r2SCAN meta-GGA gives Hᵢ migration in niobium diboride in P6/mmm (highest saddle point for diffusion in the (001) plane, H coordinated by 2 B) (remark: the real crystal is probably full of vacancies, unlike this ideal one; rough, from a coarse k-mesh) an Ω_rel of 3.2 Å³. DD-r²SCAN predicts that the O_C–S_C pair in 4H-carborundum (minimum-energy configuration at every charge state) (remark: not checked against measurements) has a relaxation volume at charge +1, Fermi level at the top of the valence band of 11.5 Å³, a relaxation volume ΔV_rel of the +1 charge state, Fermi energy at the conduction band edge of 12.0 Å³, a change in formation energy per unit tensile biaxial strain in the (001) plane for charge state +1 with the Fermi level at the valence band maximum of -358 meV/%, a strain sensitivity of the defect formation energy under [100] uniaxial tensile stress, signed minimum over orientations (q = +1, Fermi level at VBM) of -257 meV/% and a max. dE_f/dε over orientations (uniaxial stress ∥ [100], tensile ε > 0, q = +1, E_F = E_VBM) of -55 meV/%. r2SCAN meta-GGA predicts that the point defect Feᵢ in quartz-type germanium oxide (at the global minimum of its migration energy profile) (remark: a rival form or path lies close; not checked against measurements) has a relaxation volume at charge +2, Fermi level at the top of the valence band of 3.3 Å³ and a relaxation volume ΔV_rel of the +2 charge state, Fermi energy at the conduction band edge of 16.7 Å³. r2SCAN meta-GGA predicts that Arᵢ migration in zirconium disilicide in Cmcm (ground state Ar on an Si site with that Si atom ejected, highest saddle for diffusion in the (010) plane, Ar coordinated by 2 Zr and 6 Si, host Si relaxed off lattice sites) (remark: rough, from a coarse k-mesh) has an Ω_rel of 29.3 Å³. HSE06 hybrid DFT predicts that the point defect Ga_As in zincblende gallium monoarsenide (minimum-energy configuration at every charge state) (remark: the spin is unsure) has an Ω_rel at q = 0 of 9.0 Å³, a strain derivative of the formation energy in charge state 0 under tensile biaxial strain in the (001) plane of -47 meV/%, a lowest slope of formation energy vs. tensile strain among defect orientations, uniaxial stress along [110], charge 0 of -50 meV/% and a maximum ∂E_form/∂ε over orientations, uniaxial tension along [110] with lateral relaxation, charge state 0 of 4 meV/%. DD-r²SCAN gives the N_O–Si_Y pair in cubic yttrium(III) oxide (minimum-energy configuration at every charge state) (remark: not checked against measurements) a relaxation volume at charge +1, Fermi level at the top of the valence band of -10.9 Å³ and a relaxation volume ΔV_rel of the +1 charge state, Fermi energy at the conduction band edge of -6.2 Å³. DD-r²SCAN predicts that Ge on Si's site next to Hf on Si's site in β-Si3N4 in P63/m (in its lowest form at each charge) (remark: not checked against measurements) has a relaxation volume at charge -2, Fermi level at the top of the valence band of 16.2 Å³, a relaxation volume ΔV_rel of the -2 charge state, Fermi energy at the conduction band edge of 11.7 Å³, a change in formation energy per unit tensile biaxial strain in the (001) plane for charge state -2 with the Fermi level at the valence band maximum of -636 meV/%, a strain sensitivity of the defect formation energy under [100] uniaxial tensile stress, signed minimum over orientations (q = -2, Fermi level at VBM) of -280 meV/% and a max. dE_f/dε over orientations (uniaxial stress ∥ [100], tensile ε > 0, q = -2, E_F = E_VBM) of -90 meV/%. HSE06 hybrid DFT gives the point defect Cd_In in ZB indium monophosphide (minimum-energy configuration at every charge state) a relaxation volume at charge -1, Fermi level at the top of the valence band of -0.2 Å³, a relaxation volume ΔV_rel of the -1 charge state, Fermi energy at the conduction band edge of -14.4 Å³, a change in formation energy per unit tensile biaxial strain in the (001) plane for charge state -1 with the Fermi level at the valence band maximum of 1 meV/% and a dE^f/dε under [110] uniaxial tension, charge state -1, E_F = E_V of 0 meV/%. HSE06 hybrid DFT gives the C_O–Sc_Zr pair in monoclinic zirconium oxide in P2₁/c (minimum-energy configuration at every charge state) (remark: the pair may not be bound; not checked against measurements) a relaxation volume at charge -3, Fermi level at the top of the valence band of 8.3 Å³, a relaxation volume ΔV_rel of the -3 charge state, Fermi energy at the conduction band edge of 10.1 Å³, a change in formation energy per unit tensile biaxial strain in the (001) plane for charge state -3 with the Fermi level at the valence band maximum of -234 meV/% and a dE^f/dε under [100] uniaxial tension, charge state -3, E_F = E_V of -164 meV/%. r2SCAN meta-GGA predicts that F trapped at a vacancy of Hf in HfB2 in P6/mmm (F next to 6 B and 2 Hf) (remark: rough, from a coarse k-mesh) has an Ω_rel of 1.5 Å³. DD-r²SCAN gives the Mg_C–Cᵢ pair in carbon in Fd3̄m (minimum-energy configuration at every charge state) a relaxation volume at charge -1, Fermi level at the top of the valence band of 19.3 Å³, a relaxation volume ΔV_rel of the -1 charge state, Fermi energy at the conduction band edge of 18.5 Å³, a minimum dE_f/dε over defect orientations for biaxial tensile strain in the (001) plane, q = -1, E_F at the VBM of -1216 meV/%, a largest (most positive) strain derivative of the formation energy among defect orientations, (001) biaxial tension, charge state -1, Fermi level at the valence band maximum of -600 meV/%, a strain sensitivity of the defect formation energy under [110] uniaxial tensile stress, signed minimum over orientations (q = -1, Fermi level at VBM) of -661 meV/% and a max. dE_f/dε over orientations (uniaxial stress ∥ [110], tensile ε > 0, q = -1, E_F = E_VBM) of -237 meV/%. DD-r²SCAN gives the B_Si–V_O pair in sinoite (disilicon dinitride oxide) (minimum-energy configuration at every charge state) (remark: not checked against measurements) a relaxation volume at charge -1, Fermi level at the top of the valence band of -3.1 Å³, a relaxation volume ΔV_rel of the -1 charge state, Fermi energy at the conduction band edge of -13.2 Å³, a change in formation energy per unit tensile biaxial strain in the (001) plane for charge state -1 with the Fermi level at the valence band maximum of -5 meV/% and a dE^f/dε under [100] uniaxial tension, charge state -1, E_F = E_V of -52 meV/%. DD-r²SCAN predicts that the As_Ge–Sb_Ge pair in diamond-cubic germanium in Fd3̄m (minimum-energy configuration at every charge state) has an Ω_rel at q = 0 of 14.4 Å³, a strain derivative of the formation energy in charge state 0 under tensile biaxial strain in the (001) plane of -87 meV/%, a lowest slope of formation energy vs. tensile strain among defect orientations, uniaxial stress along [110], charge 0 of -64 meV/% and a maximum ∂E_form/∂ε over orientations, uniaxial tension along [110] with lateral relaxation, charge state 0 of -21 meV/%. DD-r²SCAN predicts that the Li_Ga–Zr_Ga pair in β-gallia (minimum-energy configuration at every charge state) (remark: not checked against measurements) has a relaxation volume at charge -1, Fermi level at the top of the valence band of 10.9 Å³, a relaxation volume ΔV_rel of the -1 charge state, Fermi energy at the conduction band edge of 3.8 Å³, a change in formation energy per unit tensile biaxial strain in the (001) plane for charge state -1 with the Fermi level at the valence band maximum of -172 meV/% and a dE^f/dε under [100] uniaxial tension, charge state -1, E_F = E_V of -46 meV/%. HSE06 hybrid DFT gives the N_O–N_O pair in monoclinic hafnium dioxide (minimum-energy configuration at every charge state) (remark: not checked against measurements) a relaxation volume at charge +3, Fermi level at the top of the valence band of 5.0 Å³ and a relaxation volume ΔV_rel of the +3 charge state, Fermi energy at the conduction band edge of 5.2 Å³. HSE06 hybrid DFT predicts that the point defect Ti_B in cubic boron monoarsenide in F4̄3m (minimum-energy configuration at every charge state) (remark: not checked against measurements) has a relaxation volume at charge +1, Fermi level at the top of the valence band of 14.2 Å³, a relaxation volume ΔV_rel of the +1 charge state, Fermi energy at the conduction band edge of 13.1 Å³, a change in formation energy per unit tensile biaxial strain in the (001) plane for charge state +1 with the Fermi level at the valence band maximum of -196 meV/%, a strain sensitivity of the defect formation energy under [110] uniaxial tensile stress, signed minimum over orientations (q = +1, Fermi level at VBM) of -170 meV/% and a max. dE_f/dε over orientations (uniaxial stress ∥ [110], tensile ε > 0, q = +1, E_F = E_VBM) of -22 meV/%. HSE06 hybrid DFT predicts that the Ti_Sc–V_Sc pair in C-type scandium(III) oxide (at the global minimum of its migration energy profile) (remark: a rival form or path lies close; not checked against measurements) has a relaxation volume at charge -2, Fermi level at the top of the valence band of 2.3 Å³ and a relaxation volume ΔV_rel of the -2 charge state, Fermi energy at the conduction band edge of -0.3 Å³. DD-r²SCAN predicts that the point defect Ag_Zn in wurtzite zinc monoxide in P6₃mc (minimum-energy configuration at every charge state) (remark: not checked against measurements) has a relaxation volume at charge -1, Fermi level at the top of the valence band of 7.1 Å³, a relaxation volume ΔV_rel of the -1 charge state, Fermi energy at the conduction band edge of 4.6 Å³, a change in formation energy per unit tensile biaxial strain in the (001) plane for charge state -1 with the Fermi level at the valence band maximum of -58 meV/% and a dE^f/dε under [100] uniaxial tension, charge state -1, E_F = E_V of -16 meV/%. r2SCAN meta-GGA predicts that the C_O–Zn_Al pair in α-aluminium oxide (minimum-energy configuration at every charge state) (remark: not checked against measurements) has a relaxation volume at charge -1, Fermi level at the top of the valence band of 10.4 Å³ and a relaxation volume ΔV_rel of the -1 charge state, Fermi energy at the conduction band edge of 2.5 Å³. r²SCAN (VASP) gives Hf on Si's site at the I3 (T2) stacking fault on (0001) in elemental silicon in P6₃/mmc (q = 0) a relaxation volume at a bulk-like site far from the fault plane of 4.9 Å³. r2SCAN meta-GGA predicts that the point defect Iᵢ in iridium monosilicide in Pnma (competing low-energy geometry, I_Si plus the kicked-out Si in an off-lattice position, I coordination: 6 Ir + 3 Si, d(I–nearest ideal Si site) = 0.13 Å) (remark: rough, from a coarse k-mesh) has an Ω_rel of 27.4 Å³. DFT (PBEsol) predicts that the complex formed by substitutional vanadium and the vacancy in fcc metallic silver (at the global minimum of its migration energy profile) (remark: a rival form or path lies close; this method missed its lab check) has an Ω_rel of -6.3 Å³. DD-r²SCAN gives the Fe_Ga–Ge_Ga pair in wurtzite gallium mononitride (minimum-energy configuration at every charge state) (remark: not checked against measurements) a relaxation volume at charge +1, Fermi level at the top of the valence band of 0.3 Å³, a relaxation volume ΔV_rel of the +1 charge state, Fermi energy at the conduction band edge of 6.3 Å³, a change in formation energy per unit tensile biaxial strain in the (001) plane for charge state +1 with the Fermi level at the valence band maximum of -36 meV/%, a strain sensitivity of the defect formation energy under [100] uniaxial tensile stress, signed minimum over orientations (q = +1, Fermi level at VBM) of -13 meV/% and a max. dE_f/dε over orientations (uniaxial stress ∥ [100], tensile ε > 0, q = +1, E_F = E_VBM) of -10 meV/%. HSE06 hybrid DFT predicts that the C_O–Ga_Hf pair in ordered Hf₀.₅Zr₀.₅O₂ in Pc (ordered alloy, lowest-energy configuration for each charge state) (remark: not checked against measurements) has a relaxation volume at charge +1, Fermi level at the top of the valence band of 3.7 Å³, a relaxation volume ΔV_rel of the +1 charge state, Fermi energy at the conduction band edge of 5.4 Å³, a change in formation energy per unit tensile biaxial strain in the (001) plane for charge state +1 with the Fermi level at the valence band maximum of 25 meV/% and a dE^f/dε under [100] uniaxial tension, charge state +1, E_F = E_V of -29 meV/%. HSE06 hybrid DFT gives the S_N–Sc_Al pair in 2H-aluminium nitride (minimum-energy configuration at every charge state) (remark: not checked against measurements) an Ω_rel at q = 0 of 19.8 Å³, a strain derivative of the formation energy in charge state 0 under tensile biaxial strain in the (001) plane of -443 meV/%, a lowest slope of formation energy vs. tensile strain among defect orientations, uniaxial stress along [100], charge 0 of -176 meV/% and a maximum ∂E_form/∂ε over orientations, uniaxial tension along [100] with lateral relaxation, charge state 0 of -148 meV/%. r2SCAN meta-GGA predicts that O at a vacancy of Pt near Pt on Al's site in Pt₂Al₃ in P3̄m1 (on one Al 2d site) has a relaxation volume in a 180-site supercell of -5.5 Å³, a shortest defect–Al distance of 1.90 Å and a Bader charge on the O point-defect atom of -1.84 e. RPBE predicts that the Ag_Zr–V_Zr pair in rocksalt zirconium(III) nitride (at the global minimum of its migration energy profile) (remark: a rival form or path lies close; not checked against measurements) has an Ω_rel of -0.5 Å³. r2SCAN meta-GGA predicts that I trapped at a vacancy of N in HfN in Fm-3m (I next to 6 Hf and 12 N) (remark: rough, from a coarse k-mesh) has an Ω_rel of 23.9 Å³. DFT (PBEsol) predicts that the Ga_Au–V_Au pair in face-centered cubic gold (at the global minimum of its migration energy profile) (remark: a rival form or path lies close; this method missed its lab check) has an Ω_rel of -8.6 Å³. DD-r²SCAN predicts that Ag on In's site in bixbyite In2O3 in Ia-3 (in its lowest form at each charge) (remark: not checked against measurements) has a relaxation volume at charge -1, Fermi level at the top of the valence band of 3.8 Å³ and a relaxation volume ΔV_rel of the -1 charge state, Fermi energy at the conduction band edge of -1.9 Å³. DD-r²SCAN gives the Li_Mg–Sc_Mg pair in periclase (magnesium monoxide) (minimum-energy configuration at every charge state) (remark: not checked against measurements) a relaxation volume at charge +1, Fermi level at the top of the valence band of 5.3 Å³ and a relaxation volume ΔV_rel of the +1 charge state, Fermi energy at the conduction band edge of 15.6 Å³. DD-r²SCAN predicts that the Be_B–Be_B pair in c-boron nitride (minimum-energy configuration at every charge state) (remark: the spin is unsure; not checked against measurements) has an Ω_rel at q = 0 of 5.5 Å³, a minimum dE_f/dε over defect orientations for biaxial tensile strain in the (001) plane, charge state 0 of -249 meV/%, an upper bound over defect orientations of the formation energy change per unit tensile biaxial strain in the (001) plane, defect charge 0 of -163 meV/%, a lowest slope of formation energy vs. tensile strain among defect orientations, uniaxial stress along [110], charge 0 of -145 meV/% and a maximum ∂E_form/∂ε over orientations, uniaxial tension along [110] with lateral relaxation, charge state 0 of -16 meV/%.